Calculated properties

optB86b-vdW predicts that HfTiSn₂S₈ (space group No. 12) (remark: doubtful: it includes the strain energy of another functional's geometry) has a TiSnS₄–HfSnS₄ mixing energy (Imma endmembers as reference) of 2.716 meV per atom. DFT-PBE gives the (110) surface plane of L10 MnGa (space group No. 123) (3.8 Å thick layer) a surface energy σ of 1.40 J m-2. DFT (r2SCAN) predicts that the Ge_Si defect (4-fold site) in CoNiSi₄ (space group No. 166) (25% Ge doping) has a near-Fermi-level density of states (DOS, window half-width ≈ 0.4 eV) of 0.194 states/eV per atom. DFT (r2SCAN) predicts that the neutral Oᵢ defect in Hf₃Zr₂N₅ (space group No. 166) (40-atom cell, μi = μi(pure element)) (remark: doubtful) has an E_form of -0.62 eV. DFT-PBEsol predicts that the Sn_In defect in CuAu-I ordered InGaAs₂ (25% Sn doping) has a unit-cell parameter a of 4.172 Å, a c lattice constant of 5.943 Å, an average of the 4 shortest interatomic distances from the doping site of 2.664 Å and a change in average atomic volume of 1.851 %. DFT (LDA) predicts that Hf₂S₃Se (space group No. 8) (remark: doubtful) has a conduction-band effective mass of 0.49 m_e. DFT-PBE gives the P_C defect in Si₂CGe (space group No. 156) (1 in every 9 substituted) a unit-cell parameter a of 3.595 Å, a c lattice constant of 5.976 Å, an average of the 4 shortest interatomic distances from the doping site of 2.408 Å and a change in average atomic volume of 3.506 %. PBE+D3 predicts that the neutral Cuᵢ defect in α-trigermanium tetranitride (supercell size: 28 atoms, chemical potential limit: N-rich) has an E_form of 2.73 eV. PET-MAD-S 1.6 (machine-learned potential) predicts that Cd₂AsCl (space group No. 160) has a c44 of 8.15 GPa, a Poisson's ratio (Voigt–Reuss–Hill average) of 0.349, a longitudinal wave velocity of the polycrystalline aggregate of 3.223 km s⁻¹, a speed of sound (shear waves, polycrystal) of 1.552 km s⁻¹ and an elastic Debye temperature θD of 168.6 K. DFT-PBEsol gives the (010) surface plane of Al₅InN₆ (space group No. 12) (13.3 Å thick layer) a surface energy σ of 3.38 J m-2. DFT (r2SCAN) predicts that the Hf_Y defect in YRu₂Si₂ (space group No. 139) (1 in every 5 substituted) has a substitution energy of 1.10 eV. DFT-PBEsol gives In2AsSb (space group Pmn21) a volume of 32.1 A^3/atom.